According to r2SCAN+rVV10, Br$_{2}$HK (space group #62) has a density of 2.96 g/cc, an energy above the lowest-energy combination of other phases of 26 meV atom⁻¹ and an atomisation energy per atom of 2.68 eV/atom.

At the DFT (r2SCAN) level, Br$_{2}$OTh (space group #194) shows a density of 6.42 g/cc, an energy above the lowest-energy combination of other phases of -31 meV atom⁻¹ and an atomisation energy per atom of 5.71 eV/atom.

According to DFT (r2SCAN), H$_{6}$MgRhSr (space group #216) has a density of 4.01 g/cc, an atomisation energy per atom of 2.95 eV/atom and a DOS(E$_{F}$) of 0.21 per eV per atom.

According to DFT (r2SCAN), BaRe$_{2}$O$_{8}$ (barium perrhenate) (space group #119) has a density of 4.63 g/cc, an energy above the lowest-energy combination of other phases of 60 meV atom⁻¹ and an atomisation energy per atom of 5.77 eV/atom. When BaRe2O8 (phase not stated) is measured, the density is 5.91 g/cm³.

According to DFT (r2SCAN), C$_{2}$NZr$_{3}$ (space group #164) has a density of 6.76 g/cc, an atomisation energy per atom of 7.55 eV/atom and a DOS(E$_{F}$) of 0.17 per eV per atom.

At the DFT (r2SCAN) level, LiIn2SbO6 (space group Pmn21) shows a density of 6.17 g/cc.

At the r2SCAN+D4 level, HfNI (hafnium nitride iodide) (space group #59) shows a density of 7.32 g/cc.

At the DFT (PBEsol) level, H$_{3}$LiO$_{5}$S (space group #146) shows a density of 1.68 g/cc.